Task: estimate the HSE06 result for the point defect Cd_{Hf} in m-HfO2 (total magnetization (μB): 1 for q = -1, 0 for q = -2) (remark: one charge is never the lowest (negative U); the host also self-traps holes; such energies were too low in their lab check).
Answer: Eem for hole capture at q = -2 (vertical, if radiative) 0.18 eV and vertical absorption energy for exciting a valence band electron to the defect at charge -1 2.40 eV

Q: What does DD-r2SCAN give for Ge on Si's site next to a vacancy of N in β-Si3N4 (P63/m) (on the N site with 3 Si neighbours at a mean 1.74 Å, net spin 0 μB at charge +1 and 1 μB at charge 0, in a metastable form at charge 0) (remark: such values missed their lab check)?
A: The Eem for electron capture at q = +1 (vertical, if radiative) is 2.10 eV, the vertical defect-to-conduction-band transition energy, initial charge 0 is 3.85 eV, the Eem for hole capture at q = 0 (vertical, if radiative) is 3.10 eV and the vertical absorption energy for exciting a valence band electron to the defect at charge +1 is 4.85 eV.

Q: What does HSE06 give for the point defect O_{C} in 4H-SiC (k-type C site, M = 1 μB (q = +1), M = 0 μB (q = 0), metastable structure at q = +1) (remark: such energies were too low in their lab check)?
A: The Eem for electron capture at q = +1 (vertical, if radiative) is 0.39 eV, the vertical defect-to-conduction-band transition energy, initial charge 0 is 2.31 eV, the Eem for hole capture at q = 0 (vertical, if radiative) is 0.83 eV and the vertical absorption energy for exciting a valence band electron to the defect at charge +1 is 2.75 eV.

Task: estimate the DD-r2SCAN result for the (Zn_{Si} + B_{Si}) complex in Si (total magnetization (μB): 1 for q = 0, 0 for q = -1) (remark: the spin is unsure; such values missed their lab check).
Answer: Eem for electron capture at q = 0 (vertical, if radiative) 0.80 eV and vertical absorption energy for exciting a valence band electron to the defect at charge 0 0.35 eV